First-principles data

PBE+U gives CdCo₂O₃ (P2₁/m) a lattice parameter along the a axis of 3.489 angstrom, a lattice parameter b of 10.32 angstrom, a c-axis lattice parameter of 5.087 angstrom and a lattice parameter β (conventional cell) of 90.10 degrees.